Computed values

DFT (PBEsol) predicts that triclinic LuMoO4Cl (P-1, #2) (under biaxial strain of +1% in the (001) plane) has a lowest optical phonon at the zone centre (negative if imaginary) of 58.78 cm⁻¹, a mean electronic relative permittivity of 3.878 and a long-wavelength refractive index (mean over directions) of 1.969.